With rev-vdW-DF2, we obtain for the ligand-dissociation step Ru(cyclo[CCHCHCHCH])(C2H5)(CO)2* ⟶ Ru(C2H5)(CO)2* + cyclo[CCHCHCHCH]* at the Ru(10-15) surface (remark: this method missed its lab check) an activation barrier from the adsorbed reactant of 0.73 eV.
Calculations on the reaction Rh(C2H5)(PF3)2* → Rh(C2H4)(PF3)2* + H* on Al/Rh-terminated RhAl(110) with optB88-vdW//rev-vdW-DF2 (remark: the same calculation in rev-vdW-DF2 missed its lab check) yield an activation barrier from the adsorbed reactant of 0.86 eV.
With RPBE//rev-vdW-DF2, we obtain for the surface reaction MoI_ad → Mo_ad + I_ad on Si/Mo(110) (Si precoverage 14.3 atoms nm⁻²) (periodic surface cell of 1.12 square nanometres) (remark: the surface itself rearranges; an adsorbed state may be short-lived; the layer rearranges into a higher form than its reference, and a lower one may exist; the top lies below the separated reactants or products) an activation barrier from the adsorbed reactant of 0.02 eV.
Calculations on the surface reaction CH2C(C)NCHC_ads → CHC(C)NCHC_ads + H_ads on single-crystal Ni(111) with r²SCAN+rVV10//rev-vdW-DF2 (remark: the same calculation in rev-vdW-DF2 missed its lab check) yield an activation barrier from the adsorbed reactant of 0.73 eV.
Calculations on the reaction Rh(cyclo[CH2CHCHCHCHCH])(EtCp)* → Rh(EtCp)* + cyclo[CH2CHCHCHCHCH]* on Rh(211) with RPBE//rev-vdW-DF2 (remark: a bond is so stretched that an adsorbate may be little more than its pieces) yield an activation barrier from the adsorbed reactant of 0.20 eV.
With optB88-vdW//rev-vdW-DF2, we obtain for splitting of chemisorbed SiClF3 into adsorbed SiF3 and a chlorine adatom on Si-terminated CoSi2(111) (remark: the same calculation in rev-vdW-DF2 missed its lab check) an activation barrier from the adsorbed reactant of 1.03 eV and an energy of the transition state relative to the gas-phase reactant of 0.69 eV.
Calculations on splitting of chemisorbed TaH(CH3)3Cl into adsorbed Ta(CH3)3Cl and a hydrogen adatom on Al-terminated Al3Ta(110) with RPBE//rev-vdW-DF2 yield an activation barrier from the adsorbed reactant of 0.54 eV.
With rev-vdW-DF2, we obtain for the decomposition of SiH3Cl* to SiH2Cl* + H* over silicon-terminated tetragonal MoSi2(112) with preadsorbed fluorine (14.5 atoms/nm²) (periodic surface cell of 1.24 square nanometres) (remark: this method missed its lab check on clean surfaces' barriers; the surface itself rearranges; the layer has a lower arrangement that the search missed; the layer rearranges into a higher form than its reference, and a lower one may exist; may include a further rebuilding of the surface) an activation barrier from the adsorbed reactant of 1.39 eV.
Calculations on the reaction CH3N(CH2)NH2* → CH3N(CH)NH2* + H* on W(110) with RPBE//rev-vdW-DF2 yield an activation barrier from the adsorbed reactant of 0.49 eV.
Calculations on the reaction AlHF* → AlH* + F* on Al/Ir-terminated IrAl(110) with rev-vdW-DF2 (remark: this method missed its lab check; a bond is so stretched that an adsorbate may be little more than its pieces) yield an activation barrier from the adsorbed reactant of 1.66 eV.
Calculations on the reaction H2* → 2 H* on Ir(111) precovered with 5.8 CO per nm² (1.03 nm² cell) with r²SCAN+rVV10//rev-vdW-DF2 (remark: the same calculation in rev-vdW-DF2 missed its lab check on clean surfaces' barriers; the saddle is mainly another motion than the bond's breaking) yield an activation barrier from the adsorbed reactant of 0.06 eV, a reverse activation barrier from the separately adsorbed products of 1.02 eV and an energy of the transition state relative to the gas-phase reactant of -0.03 eV.
Calculations on CHCCC* dissociation into CCC* and CH* on the Al-terminated θ-CuAl2(001) surface with r²SCAN+rVV10//rev-vdW-DF2 (remark: the same calculation in rev-vdW-DF2 missed its lab check; the surface itself rearranges) yield an activation barrier from the adsorbed reactant of 1.80 eV.